{"formula": "Rh2O3(II)-type Ga2O3", "case": "(010)-oriented surface, t_film = 7.5 Å", "xc": "HSE06", "mean distance to the closest neighbouring atom [Å]": 1.893, "film thickness measured between the outermost atomic centers [Å]": 6.926, "minimum nearest-neighbour distance [Å]": 1.806}
{"formula": "tetragonal Pt9Ti2Ge", "sg": "P4/mmm", "case": "neutral Ti monovacancy (V_Ti), 24-site supercell, all Δμ = 0 relative to the elemental phases", "xc": "r2SCAN", "defect formation energy [eV]": 3.58}